{"formula": "MnFe7", "sg": "Fm-3m", "case": "on the lattice of MnNi7", "xc": "HSE03", "calculated E_gap [eV]": 0.0}